We ran DFT-HSE06 on Ag₈Ga [I4/mmm, no. 139] and found that its density of states within about 0.4 eV of the Fermi level is 0.223 states/eV per atom.
When VMoTaO₆ [P-42₁m, no. 113] is calculated with DFT-PBEsol, the bulk modulus is 261 GPa.
We ran DFT-PBEsol on Fe₅Co₂Ni [I4/mmm, no. 139] and found that its density of states within about 0.4 eV of the Fermi level is 0.891 states/eV per atom, its spin polarisation near the Fermi level is -53.08 % and its largest spin moment on one atom is 2.697 μB.
When a neutral sodium vacancy defect in NaAg₃HfS₄ [P-43m, no. 215] (supercell size: 36 atoms) is calculated with DFT-r2SCAN, the mean outward shift of the defect site's first shell of neighbours is 0.058 Å and the largest shift of a host atom is 0.058 Å.
When DyAgSn [P6₃mc, no. 186] is calculated with BEEF-vdW (remark: doubtful), the density of states within about 0.2 eV of the Fermi level is 1.844 states/eV per atom.
When ZrNbFe₂Co₂ [Imm2, no. 44] is calculated with mBEEF (remark: doubtful), the net magnetic moment is 0.7 μB per atom.
When ScZr₄Co₅ [P4/mmm, no. 123] is calculated with MACE-MPA-0 (machine-learned potential), the volume is 16 Å³ per atom.
When a tantalum dopant on a tellurium site in hexagonal gallium monotelluride [P6₃/mmc, no. 194] (1 in every 16 substituted) is calculated with vdW-DF3-opt1 (remark: doubtful: it includes the strain energy of another functional's geometry), the substitution energy is 4.1 eV.
We ran DFT-r2SCAN on a rhenium dopant on a silicon site in silicon(IV) oxide (SiO₂) [P6₃22, no. 182] (1 in every 12 substituted) and found that its lattice constant a is 5.040 Å, its lattice constant c is 8.726 Å and its change in volume per atom is 2.019 %.
We ran DFT-PBEsol on a thin film exposing the (110) face of BaGa₂Al₄ (thickness: approx. 9 Å, indexing: ordered cell, substitution: Ge for outermost Ga) and found that its work function is 3.9 eV.
When AlGa₄P₂As₃ [Cm, no. 8] is calculated with mBEEF, the mean electron effective mass is 0.11 electron masses.
When the (10-10) surface of Y3PtAl3Si2 [P-62m] (5.9 Å film) is calculated with MS-B86bl (remark: doubtful: it includes the strain energy of another functional's geometry), the surface energy is 1.2 J/m².
When the (10-10) surface of Ni5Al [P-62m] (11.2 Å film) is calculated with DFT-r2SCAN, the net magnetic moment is 0.4 μB per atom.
When Nb₂CoNi₃ (10-10) [P6₃/mmc, no. 194] (slab thickness = 4.1 Å) is calculated with HISS, the calculated band gap is 0.0 eV.
We ran N12 on the (100) surface of SrAu2Al2 [P4/nmm] (8.9 Å film) (remark: doubtful: it includes the strain energy of another functional's geometry) and found that its surface energy is 1.0 J/m².
When Al2SnSe [I-42d] is calculated with DFT-r2SCAN, the elastic constant C44 is 35.89 GPa, the Poisson's ratio (Hill average) is 0.272, the longitudinal speed of sound in a polycrystal is 4.811 km/s, the transverse speed of sound in a polycrystal is 2.691 km/s and the elastic Debye temperature is 297.9 K.
We ran DFT-PBEsol on the (100) surface of ThRh2B2C [I4/mmm] (5.8 Å film) and found that its density of states within about 0.2 eV of the Fermi level is 0.576 states/eV per atom.
When BaCa₂Sn (110) [Cmcm, no. 63] (slab thickness = 9.5 Å) is calculated with r2SCAN+SOC, the work function is 3.2 eV.
When Ba₂YO₃F (100) [P4/nmm, no. 129] (slab thickness = 4.3 Å) is calculated with HSE12s, the calculated smallest direct gap is 3.894 eV.
We ran DFT (LDA) on an arsenic dopant on a sulfur site (site 5 of 8) in ordered Mg₀.₃₇₅Zn₀.₆₂₅S [P3m1, no. 156] (1 in every 24 substituted) and found that its net spin moment of the cell is 1 μB and its largest spin moment on one atom is 0.576 μB.
We ran DFT-HSE06 on Y₂CS (11-20) [P6₃/mmc, no. 194] (slab thickness = 9.2 Å) and found that its mean distance to the nearest neighbour is 2.454 Å, its distance between the film's outermost nuclei is 7.806 Å and its shortest distance between two atoms is 2.297 Å.
When a neutral lanthanum vacancy defect in LaPd₄Al [Cmmm, no. 65] (36-atom supercell, referenced to the pure elements) is calculated with TM (remark: doubtful: it includes the strain energy of another functional's geometry), the formation energy is 5.3 eV.
When a sulfur dopant on an arsenic site (site 2 of 3) in ordered InAs₀.₃₇₅Sb₀.₆₂₅ [Cm, no. 8] (1 in every 9 substituted) is calculated with r2SCAN+D3(BJ)-ATM (remark: doubtful), the substitution energy is -0.2 eV.
We ran DFT-r2SCAN on the (110) surface of FeCo2 [C2/m] (13.6 Å film) and found that its surface energy is 2.7 J/m².